First-principles data

## C7H6N4 in P2_1/c, No. 14
r²SCAN+rVV10 shifted to the HSE06 gap results
refractive index at 589 nm for light polarized at 35° to a: 1.58
refractive index nb at 589 nm: 1.92
refractive index at 589 nm at 24° to the c axis: 2.07

## NaBa2AgO4 in P4/mmm, No. 123
r²SCAN shifted to the HSE06 gap results
ordinary-ray index of refraction at a wavelength of 589 nm: 2.30
c-axis refractive index at 589 nm: 1.92

## K4Au2IBr in P2/m, No. 10
r²SCAN+rVV10 shifted to the HSE06 gap results
n(589 nm, E ⊥ ab): 2.02
refractive index nb at 589 nm: 2.08
refractive index n along [100] at λ = 589 nm: 2.08

## La2Zr2O5Te2 in I4/mmm, No. 139
r²SCAN shifted to the HSE06 gap + SOC results
ordinary-ray index of refraction at a wavelength of 589 nm: 2.80
c-axis refractive index at 589 nm: 2.65

## C22H42 in P-1, No. 2
r²SCAN+rVV10 shifted to the HSE06 gap results
refractive index at 589 nm for light polarized at 31° to a: 1.60
principal refractive index at 589 nm (49° from b): 1.63
refractive index at 589 nm at 26° to the c axis: 1.71

## Cr2AmF12 in P-1, No. 2
r²SCAN+U+rVV10 shifted to the HSE06 gap results
refractive index at 589 nm for light polarized at 54° to a: 0.89
refractive index at 589 nm at 37° to the c axis: 1.27
refractive index at 589 nm for light polarized at 39° to a: 2.01

## LaCrTaO6 in P-31c, No. 163
r²SCAN+U shifted to the HSE06 gap results
ordinary-ray index of refraction at a wavelength of 589 nm: 2.22
c-axis refractive index at 589 nm: 2.14

## CaPdO3 in Cmcm, No. 63
r²SCAN shifted to the HSE06 gap results
refractive index n along [100] at λ = 589 nm: 2.96
refractive index nb at 589 nm: 2.69
c-axis refractive index at 589 nm: 2.99

## K3Sm2AcSe6 in C2/m
r²SCAN+rVV10 shifted to the HSE06 gap results
n(589 nm, E ⊥ ab): 2.28
refractive index nb at 589 nm: 2.44
refractive index n along [100] at λ = 589 nm: 2.44

## InSBr (indium sulfide bromide) in P3m1, No. 156
r²SCAN+rVV10 shifted to the HSE06 gap results
ordinary-ray index of refraction at a wavelength of 589 nm: 2.41
c-axis refractive index at 589 nm: 2.32

## Mn5SnBr12 in C2/m
r²SCAN+U+rVV10 shifted to the HSE06 gap results
n(589 nm, E ⊥ ab): 2.05
refractive index nb at 589 nm: 2.13
refractive index n along [100] at λ = 589 nm: 2.13

## CuAuBr4 in C2/c, No. 15
r²SCAN+rVV10 shifted to the HSE06 gap results
refractive index at 589 nm for light polarized at 24° to a: 0.94
refractive index nb at 589 nm: 1.87
refractive index at 589 nm at 44° to the c axis: 2.13